Simulation summary

orthorhombic TcUC₂ (space group Pnma) | PBEsol+SOC | N(E) within ~0.4 eV of EF: 1.151 states/eV per atom
tetragonal InFe₂Zr₂ (space group P4/mbm), point defect Na_{Zr}, 1 in every 12 substituted | r2SCAN+rVV10 | N(E) within ~0.4 eV of EF: 0.715 states/eV per atom | spin polarisation near the Fermi level: -12.52 % | total spin magnetic moment of the cell: 21.73 μ_B | highest spin moment of any atom: 2.518 μ_B
rhombohedral Al₃MnLa (space group R3̄m), point defect Co_{Mn}, 1 in every 7 substituted | hybrid DFT (HSE06) | N(E) within ~0.4 eV of EF: 0.250 states/eV per atom
orthorhombic Pd₃VTi₅ (space group Fmm2) | HSEsol | N(E) within ~0.4 eV of EF: 0.567 states/eV per atom
hexagonal In₂Pt₃ (space group P6₃/mmc), point defect Ni_{Pt}, 1 in every 24 substituted | DFT (LDA) | N(E) within ~0.4 eV of EF: 0.244 states/eV per atom
cubic NiIrNb₆ (space group Pm3̄), point defect Au_{Ir}, 1 in every 4 substituted | OFR2 | N(E) within ~0.4 eV of EF: 0.979 states/eV per atom
orthorhombic AuCaSrSi₃ (space group Fmmm), neutral point defect Sr_{Ca}, supercell of 24 atoms | DFT (r2SCAN) | N(E) within ~0.4 eV of EF: 0.195 states/eV per atom
Zr2AgAl (space group P4/mmm), neutral Al interstitial, 32-atom cell | hybrid DFT (HSE06) | N(E) within ~0.4 eV of EF: 0.582 states/eV per atom
tetragonal Ga₂AuAg₃Ti₂ (space group P4mm) | DFT (r2SCAN) | N(E) within ~0.4 eV of EF: 0.511 states/eV per atom | spin polarisation near the Fermi level: 10.02 % | highest spin moment of any atom: 0.991 μ_B | alloy formation enthalpy from the P4/mmm parent compounds TiAu₂Ga and TiAg₂Ga: -9.001 meV/atom
cubic Cu₄IrTa (space group F4̄3m), point defect Ag_{Cu}, 1 in every 16 substituted | DFT-PBEsol | N(E) within ~0.4 eV of EF: 0.366 states/eV per atom
trigonal Cr₃TiC₂Si₂ (space group P3m1), point defect N_{C} (next to 3 Cr and 3 Ti), 1 in every 8 substituted | DFT (r2SCAN) (remark: doubtful) | N(E) within ~0.4 eV of EF: 0.584 states/eV per atom | spin polarisation near the Fermi level: -8.96 % | total spin magnetic moment of the cell: 8.662 μ_B | highest spin moment of any atom: 1.780 μ_B
cubic CoFe₃N₄ (space group P4̄3m) | DFT (r2SCAN) | N(E) within ~0.4 eV of EF: 0.534 states/eV per atom | alloy formation enthalpy from the F4̄3m parent compounds CoN and FeN: -19.31 meV/atom
monoclinic Ni₃Co₂Fe₃Mn₂ (space group Pm) | DFT (r2SCAN) | N(E) within ~0.4 eV of EF: 0.837 states/eV per atom | spin polarisation near the Fermi level: -38.89 % | highest spin moment of any atom: 3.285 μ_B
orthorhombic Pd₃BaGe (space group Imma), point defect Au_{Pd} (site 2 of 2), 1 in every 18 substituted | GAM | N(E) within ~0.4 eV of EF: 0.439 states/eV per atom
trigonal TaSi₂ (space group P3₂12), point defect Pd_{Ta}, 1 in every 9 substituted | r2SCAN+SOC (remark: doubtful: the average over energy may be far from the value at the Fermi level itself, and can even change the other way) | N(E) within ~0.4 eV of EF: 0.283 states/eV per atom
trigonal Al₂CrHf₃C₂ (space group P3m1) | mBEEF | N(E) within ~0.4 eV of EF: 0.333 states/eV per atom | spin polarisation near the Fermi level: 5.14 % | highest spin moment of any atom: 2.440 μ_B
Co2AuTe4 (space group I41/amd) | HISS | N(E) within ~0.4 eV of EF: 0.244 states/eV per atom
tetragonal PdRh₂ (space group I4/mmm), point defect Ni_{Rh}, 1 in every 18 substituted | r2SCAN+rVV10 (remark: doubtful: the cells may be in different spin or electronic states, so their differences needn't come from the stated change) | N(E) within ~0.4 eV of EF: 1.368 states/eV per atom
hexagonal NbB₂ | hybrid DFT (HSE06) | N(E) within ~0.4 eV of EF: 0.273 states/eV per atom
Fe3Ir (space group Fm-3m) | r2SCAN+rVV10 | N(E) within ~0.4 eV of EF: 0.435 states/eV per atom | spin polarisation near the Fermi level: -23.90 % | highest spin moment of any atom: 3.066 μ_B
triclinic Al₅Ga₄Zn (space group P1̄) | DFT (LDA) | N(E) within ~0.4 eV of EF: 0.362 states/eV per atom
MnAsSeS3 (space group P-1) | DFT (LDA) | N(E) within ~0.4 eV of EF: 0.329 states/eV per atom | spin polarisation near the Fermi level: -30.31 % | highest spin moment of any atom: 2.442 μ_B
tetragonal InPd₁₄Zr (space group P4/mmm), neutral point defect V_{Pd} (site 1 of 5), supercell of 32 atoms | MS-PBEl | N(E) within ~0.4 eV of EF: 1.051 states/eV per atom
cubic RhHf₂ (space group Fd3̄m), point defect Nb_{Hf} (6-fold site), 1 in every 16 substituted | r2SCAN+SOC | N(E) within ~0.4 eV of EF: 0.840 states/eV per atom
monoclinic Al₄CuCo₂Ru (space group C2/m), point defect Ir_{Co}, 1 in every 8 substituted | DFT (r2SCAN) | N(E) within ~0.4 eV of EF: 0.343 states/eV per atom
hexagonal Cu₃Mg₂P (space group P6₃/mmc), point defect C_{P}, 1 in every 6 substituted | DFT (r2SCAN) | N(E) within ~0.4 eV of EF: 0.201 states/eV per atom
triclinic In₄AsSb₃ (space group P1̄) | GAM | N(E) within ~0.4 eV of EF: 0.571 states/eV per atom
cubic Pt₂YCa (space group Fm3̄m), point defect Au_{Pt}, 1 in every 16 substituted | DFT-PBEsol | N(E) within ~0.4 eV of EF: 0.443 states/eV per atom
tetragonal ZnPd₉Zr₂ (space group P4/mmm), point defect Ag_{Pd} (site 4 of 4), 1 in every 36 substituted | DFT-PBEsol | N(E) within ~0.4 eV of EF: 0.486 states/eV per atom
monoclinic Ti₂B (space group C2/m) | hybrid DFT (HSE06) | N(E) within ~0.4 eV of EF: 0.439 states/eV per atom
Sc2AlN (space group P63/mmc), In substituting for Al, 1 in 8 | r2SCAN+SOC | N(E) within ~0.4 eV of EF: 0.504 states/eV per atom
orthorhombic Cu₂Ru₁₀WMo₃ (space group Imm2) | DFT-PBEsol | N(E) within ~0.4 eV of EF: 0.779 states/eV per atom | modulus of rigidity (Hill average): 152.4 GPa | polycrystalline Young's modulus (Hill): 392.9 GPa | highest Γ-point phonon frequency of the simulation cell: 265.0 1/cm | alloy formation enthalpy from the Amm2 parent compounds W₂Ru₅Cu and Mo₂Ru₅Cu: -0.025 meV/atom | Hill-averaged Poisson ratio: 0.289